Calculated properties

## hexagonal boron nitride, antisite boron on the nitrogen sublattice complexed with an oxygen atom occupying a nitrogen lattice site, at the measured lattice, charge 0, spin 1/2, about C1 symmetry, nucleus: N with 3 B at 1.44 to 1.45 Å, 3.27 Å from the atom with the most spin, the lower in isotropic coupling's size of 2 such
DD-PBE0 on HSE06 geometries results
a_iso(¹⁴N): 3.12 MHz
axial part b of the ¹⁴N hyperfine interaction (A∥ = a_iso + 2b): 0.78 MHz
e²Qq/h (¹⁴N): -0.13 MHz
Voronoi atomic spin population ρ: 0.016 electrons

## wurtzite GaN (P63mc), As on N's site next to Sc on Ga's site, charge +2, spin 1, about Cs symmetry, nucleus: N with 4 Ga at 1.91 to 1.97 Å, 3.23 Å from the atom with the most spin, mean of 4 alike
DD-PBE0 on HSE06 geometries results
a_iso(¹⁴N): 3.24 MHz
axial part b of the ¹⁴N hyperfine interaction (A∥ = a_iso + 2b): 2.61 MHz
e²Qq/h (¹⁴N): -0.48 MHz
Voronoi atomic spin population ρ: 0.099 electrons

## 2H-aluminium nitride, yttrium atom occupying an aluminum lattice site complexed with a zinc atom occupying an aluminum lattice site, charge 0, spin 1/2, about Cs symmetry, nucleus: N with 4 Al at 1.89 to 1.90 Å, 2.99 Å from the atom with the most spin, mean of 2 alike
hybrid DFT (HSE06) results
a_iso(¹⁴N): 1.52 MHz
axial part b of the ¹⁴N hyperfine interaction (A∥ = a_iso + 2b): 1.23 MHz
e²Qq/h (¹⁴N): -0.15 MHz
electric field gradient asymmetry parameter: 0.62
Voronoi atomic spin population ρ: 0.020 electrons
s-projected spin magnetization within the atom's PAW sphere: 0.001 electrons